Computed values

zinc-blende AlAs [F-43m], interstitial H, net spin 1 μB at charge 0 and 0 μB at charge -1 / r2SCAN + one-dimensional multiphonon theory with HSE06 coupling (remark: one charge is never the lowest (negative U); from an extrapolated curve; such values missed their lab check badly, and real capture can be far faster) / electron capture cross-section σn at room temperature via direct multiphonon emission, defect charge q = 0 before capture: 5.4e-16 cm²
OH-terminated monoclinic HfO2(001) (7.6 bridging OH nm⁻²), band of the antisymmetric Hf-O stretch of OH bonded to two Hf (mixed with the symmetric Hf-O stretch of OH bonded to two Hf; bend of OH bonded to two Hf; 4 modes per cell), slab model with a cell area of 1.1 nm² / DFT-PBEsol (remark: not checked against measurements; less sure, as it couples to atoms that were held; rough, from few k-points) / total in-plane IR intensity per cell (both components added): 570 km/mol
wurtzite AlN [P63mc], K on Al's site, charge +1, spin 3/2, about C3v symmetry, nucleus: Al with 4 N at 1.86 to 1.89 Å, 1.89 Å from the atom with the most spin, mean of 6 alike / hybrid DFT (HSE06) (remark: a state with opposed spins is lower; the ground state is unsure) / local spin population from Voronoi analysis: -0.003 electrons / net s-electron spin within the atom's projector augmented-wave sphere: -0.003 electrons / p-projected spin magnetization within the atom's PAW sphere: -0.006 electrons / d-orbital spin population in the atom's PAW sphere: 0.004 electrons
the reaction TaBr5* → TaBr4* + Br* on Si-terminated TaSi2(10-12) precovered with 13.8 H per nm², 1.53 nm² cell / harmonic transition-state theory on r2SCAN+rVV10//rev-vdW-DF2 (remark: the same calculation in rev-vdW-DF2 missed its lab check on clean surfaces' barriers; it may split as it lands; may be too fast, as any rise to the separated fragments isn't counted) / base-10 logarithm of the forward reaction rate constant in s⁻¹ at 200 °C: 4.9 / base-10 logarithm of the forward reaction rate constant in s⁻¹ at 300 °C: 6.2 / base-10 logarithm of the forward reaction rate constant in s⁻¹ at 400 °C: 7.1
4H-SiC, H–O defect pair (H_i–O_C), h configuration on the C sublattice, M(q = +3) = 0 μ_B, M(q = +2) = 1 μ_B / DFT (r2SCAN) (remark: one charge is never the lowest (negative U); the pair isn't bound at some charges; such energies were too low in their lab check) / Eem for electron capture at q = +3 (vertical, if radiative): 0.92 eV / E_opt (vertical), electron photoionization to the conduction band from charge +2: 2.53 eV / vertical photoluminescence energy for hole capture at charge +2: 0.08 eV / vertical photoionisation energy for hole release from charge state +3: 1.69 eV
aqueous-phase scission of the Si-C linkage by F⁻ in the SiF3-CH3 cluster representing a low-κ organosilicate dielectric, associative attack at 1 molar etchant, with 6 more water molecules included explicitly / PBE0-D3(BJ)/SMD//B3LYP-D4 (remark: this method missed its lab check; no saddle was found, so a constrained structure stands in for it) / activation free energy from the separated reactants to the first transition state (Si–F bond formation) at 25 °C: 26.9 kJ/mol
amorphous InGaZnO4 (cooled at 3 K/ps), O atom (neighbours Zn at 1.91 Å (which has 4 O), Zn at 1.97 Å (4 O), In at 2.02 Å (6 O)), defect-free, quenched sample 2, rearranged to a lower form, 1 eV broadening, energy scale calibrated to ZnO's measured peak / r2SCAN with half a core hole (remark: such values missed their lab check; a learned potential made the glass) / O K-edge NEXAFS peak position (5th of 5): 546.6 eV
gas-phase dissociative ionization e⁻ + V(NtBu)Br3 → VBr3⁺ + NtBu + 2 e⁻ / B2GP-PLYP-D3(BJ)//ωB97X-D3(BJ) (remark: not checked against measurements; the double hybrid and the other functionals disagree) / thermodynamic threshold (T = 0 K): 13.79 eV
Si2N2O [Cmc2_1], Bi substitutional on Si (Bi_Si), total spin moment of 1 μB in the 0 charge state and 0 μB in the -1 charge state / HISS (remark: such barriers missed their lab check, and real ones can be far lower) / classical thermal barrier for hole capture from the 1D configuration-coordinate model, starting charge state -1: 1.15 eV / Marcus barrier for hole capture in charge state -1: 0.64 eV
bare Al(111), C atom (bonded to 3 F and C; one of 2 alike) of intact adsorbed hexafluoroacetylacetone (enol), coverage 0.91 per nm² / RPBE ΔSCF on r2SCAN+rVV10 geometries (remark: not checked against measurements) / core-level C 1s binding-energy shift (relative to C bonded to 3 F and C in gaseous Hhfac, a mean over 2 such atoms, after adding the adsorbate-free surface's work function): -2.77 eV
SiH3(NMe2) adsorbed on GaAs(110), with one OH on each top Ga and one H on each top As, molecular adsorbate, areal density 0.74 nm⁻² / r2SCAN+rVV10 (remark: the surface is metastable, as it has a lower form; a bond of the surface opens) / Bader charge on the adsorbate (net, positive for electron loss): 0.22 e / change in vacuum level on adsorption: -0.49 eV
OH-terminated α-cristobalite SiO2(101) with 4.9 single Si-OH groups per nm², band of the Si-O stretch of OH bonded to Si (mixed with the motion of the slab's own bonds; 2 modes per cell) at the reacting site before the step O-HfI3* + NH3 → O-HfI2(NH2)* + HI (earlier: HfI4 binds at O-H and loses I as HI), slab model with a cell area of 1.6 nm² / r2SCAN+rVV10 (remark: such values missed their lab check in r2SCAN+rVV10) / min. harmonic freq. in the band: 958 cm^-1 / harmonic wave number of the uppermost mode in the band: 987 cm^-1 / harmonic wavenumber for polarization perpendicular to the surface: 959 cm^-1 / harmonic vibrational wavenumber for polarisation in the surface plane: 976 cm^-1
adsorbate-free hexagonal La2O3(0001), surface O atom (bonded to 3 La, and to Hf of the adsorbate; 0.2 Å above the adsorbate-free surface's top heavy atom) beside intact adsorbed Hf(NMe2)4, adsorbed at an areal density of 0.83/nm² / r2SCAN on r2SCAN+rVV10 geometries (remark: a little less sure, as it converged slowly) / QTAIM charge of O in the presence of the core hole, including the hole's charge: -0.85 e
amorphous In-Ga-Zn-O (In:Ga:Zn = 1:3:2), In atom (bonded to 5 O at 2.05 to 2.24 Å), quenched, defect-free, sample ID 8 / HSE06 on r2SCAN geometries (remark: such values missed their lab check, which had only other elements; a learned potential made the glass; the sign means little, as η is near 1) / indium-115 quadrupolar coupling C_Q: 241 MHz
amorphous In-Ga-Zn-O (In:Ga:Zn = 4:1:1), O atom (neighbours Ga at 1.80 Å (which has 4 O), In at 2.08 Å (5 O), In at 2.11 Å (6 O)), quenched structure 5, no defects, broadening of 1 eV, energy axis shifted so the ZnO peak matches experiment / LAK with a full core hole on r2SCAN geometries (remark: such values missed their lab check; a learned potential made the glass) / rising-edge energy at 0.25 Mb in the O K-edge absorption spectrum: 532.08 eV / center of gravity of the O K-edge absorption from 528 to 548 eV: 538.36 eV / energy of the 1st of 3 peaks in the oxygen K-edge X-ray absorption spectrum: 534.0 eV / photon energy of O K-edge absorption peak 2 of 3: 539.2 eV / O K-edge XAS peak energy E_peak (3rd of 3): 541.6 eV
the gas-phase ligand exchange Co(Me-amd)2 + AlH3 → CoH(Me-amd) + AlH2(Me-amd), Me-amd: N,N'-dimethylacetamidinate / collision theory for hard spheres 5 Å across (remark: not checked against measurements; no saddle was found, and the real rate may be far lower; the pair may be trapped as a complex) / log10 of an upper limit on the rate constant (cm³ molecule⁻¹ s⁻¹) at 100 °C in the high-pressure limit: -9.4 / log10 of an upper limit on the rate constant (cm³ molecule⁻¹ s⁻¹) at 200 °C in the high-pressure limit: -9.3 / log10 of an upper limit on the rate constant (cm³ molecule⁻¹ s⁻¹) at 300 °C in the high-pressure limit: -9.3 / log10 of an upper limit on the rate constant (cm³ molecule⁻¹ s⁻¹) at 400 °C in the high-pressure limit: -9.2
wurtzite BeO, vacancy–vacancy defect pair (V_Be–V_Be), global-minimum configuration found for each charge state / HSEsol (remark: the spin is unsure; not checked against measurements) / (0/-1) level relative to the valence band maximum: 1.96 eV / pressure coefficient of the energy separation from the VBM up to the (0/-1) level: 2 meV/GPa / pressure coefficient of the (0/-1) transition level relative to the conduction band, as depth below the CBM: 47 meV/GPa
Ge-I, substitutional Au impurity (Au_Ge), at the measured lattice, charge 0, spin 1/2, about Cs symmetry, nucleus: Ge with 3 Ge at 2.43 to 2.48 Å and 1 Au at 2.48 Å, with the most spin, mean of 2 alike / PBEsol on HSE06 geometries (remark: sensitive to the k-mesh; rough, as it's sensitive to the k-mesh; the isotropic part lacks core polarization) / a_iso(⁷³Ge): -28.4 MHz / ⁷³Ge anisotropic hf coupling A_aniso (A∥ = A_iso + 2A_aniso): -5.53 MHz
beta-Ga2O3 [C2/m], Zn–Mg defect pair (Zn_Ga–Mg_Ga), charge 0, spin 1, on the Ga site with 4 O at a mean 1.84 Å and the Ga site with 6 O at a mean 2.00 Å, about C1 symmetry, nucleus: Ga with 4 O at 1.81 to 1.90 Å, 4.81 Å from the atom with the most spin / r2SCAN on HSE06 geometries (remark: the ground state is unsure) / ⁶⁹Ga quadrupole coupling constant: 26.4 MHz / local spin population from Voronoi analysis: -0.006 electrons
adsorbate-free Au (111) facet, surface Au atom (bonded to 9 Au, and to Si of the adsorbate; 0.2 Å above the adsorbate-free surface's top heavy atom) beside the adsorbed product of the step SiMe3(NMe2) → SiMe3* + NMe2*, adsorbed at an areal density of 0.86/nm² / r2SCAN ΔSCF on r2SCAN+rVV10 geometries (remark: its lab check passed, but had no case like this; the real surface's full reconstruction is left out; the product may have lower forms) / BE(Au 4f7/2) relative to the Fermi edge with single-line experimental calibration: 84.19 eV / Au 4f7/2 core-level shift with respect to the substrate line: 0.25 eV / Au 4f7/2 XPS shift due to initial-state effects, measured from the substrate's own peak: 0.42 eV / Au 4f7/2 final-state shift vs. the substrate line: -0.17 eV
gaseous AgC17H34O2P, the monomer of Ag2(thd)2(PEt3)2, of the crystal in space group P-1, Z = 2 (primitive cell) / rev-vdW-DF2 / lowest harmonic frequency: 9 cm^-1
In2O3 in the amorphous phase, O atom (neighbours In at 2.05 Å (which has 5 O), In at 2.07 Å (5 O), In at 2.09 Å (6 O)), quenched, defect-free, sample ID 6 / r2SCAN ΔSCF (remark: not checked against measurements; a learned potential made the glass) / O 1s core-level shift (CLS) from the mean O binding energy in the pristine film: -0.40 eV
β-Si3N4(0001) functionalized with NH2 at 6.0/nm² and NH at 6.0/nm², band of the bend of NH bonded to two Si (3 modes per cell) at the reacting site before the step N-H* + HfCl4 → N-HfCl3* + HCl, slab model with a cell area of 1.5 nm² / r2SCAN+rVV10 (remark: not checked against measurements) / IR intensity per cell with the field normal to the surface: 35 km/mol
bare Nb(110), reaction N2H4 → NH2* + NH2* (dissociative adsorption), 1.23 nm² cell / r2SCAN+rVV10 (remark: this method missed its lab check on barriers) / forward reaction barrier from the adsorbed state: 0.28 eV / transition state energy with respect to the isolated reactants: -1.44 eV / reverse barrier height Eb,rev: 3.66 eV
Mo(N(CH3)2)4 + CH3 → Mo(CH3NCH2)(N(CH3)2)3 + CH4 (gas-phase abstraction) / ωB97M-V//ωB97X-D3(BJ) / Eckart transmission coefficient for the highest-energy transition state at 100 °C: 2.4 / Eckart transmission coefficient for the highest-energy transition state at 200 °C: 1.7 / Eckart transmission coefficient for the highest-energy transition state at 300 °C: 1.5 / Eckart transmission coefficient for the highest-energy transition state at 400 °C: 1.3
adsorbate-free W (110) facet, Cl atom (in Cl3Ti; bonded to Ti) of the adsorbed product of the step TiCl4 → TiCl3* + Cl*, adsorbed at an areal density of 0.88/nm² / RPBE ΔSCF on r2SCAN+rVV10 geometries (remark: its lab check passed, but had no case like this; the product may have lower forms) / BE(Cl 2p3/2) relative to the Fermi edge with single-line experimental calibration: 198.35 eV
interstitial H near the interface of amorphous Al2O3 on amorphous SiO2, 1.5 Å into the amorphous Al2O3 from interface 1, bonded to 1 O at charge +1, bonded to 2 Al at charge -1 / hybrid DFT (HSE06) (remark: one site in one model; a metastable level; the H stays a proton, with its electrons on the stack's own atoms; its depth differs with its charge; this method missed its lab check) / thermodynamic transition level ε(0/-1) relative to the valence band maximum of amorphous SiO2: 2.76 eV / trap level (0/-1) below EC of a-SiO2: 4.71 eV
an O vacancy near the interface of SiO2 on the polar faces of 4H-SiC (model 3), 4.4 Å into the amorphous SiO2 from interface 2, the C face, (000-1), of 4H-SiC against SiO2, at a site bonded to 2 Si / DFT (r2SCAN) (remark: one site in one model; the same calculation in HSE06 missed its lab check) / effective correlation energy U (negative for negative-U behavior), charge state +1: -1.87 eV
reaction Ru(chd)(CO)3* → Ru(cyclo[CH2CHCHCHCHCH])(CO)3* + H* on Ru(10-15) precovered with 11.8 H per nm², 1.69 nm² cell, chd: 1,3-cyclohexadiene / RPBE//rev-vdW-DF2 (remark: an adsorbed state may be short-lived; the reactant is unbound in this method, so this means little) / reaction barrier measured from the adsorbed reactant: 0.96 eV
one Ca atom on free-standing monolayer 1H-TaS2 with O in place of one S of the upper face, where it lands from below / rev-vdW-DF2 (remark: the same calculation in r2SCAN+rVV10 missed its lab check) / height above the mid-plane of the sheet: -3.19 Å
additional O atom in a-Ru80P20, energetically most favourable site in one cell, with ruthenium neighbours 1.99, 2.02, 2.03 and 2.08 Å away, ZPVE omitted / DFT (r2SCAN) (remark: not checked against measurements; a learned potential made the glass) / incorporation energy per atom at the most stable site (triplet O2 gas reference): -0.88 eV
amorphous Ga-Zn oxide (Ga:Zn = 2:1), Zn atom (bonded to 4 O at 1.94 to 2.08 Å), defect-free, quenched sample 3 / DFT (r2SCAN) (remark: such values missed their lab check; a learned potential made the glass) / C_Q (e²qQ/h) of ⁶⁷Zn: 12.6 MHz / quadrupole asymmetry parameter η: 0.77